Compound; Symmetry; Case; Theory; Film's refractive index n at 450 nm; Film's extinction coefficient k at 450 nm
inverse spinel Fe2NiO4; No. 74; gap: own, wavelength: 450, period: 100, width: 30, height: 150; r2SCAN+U, with independent particles; 2.96; 0.31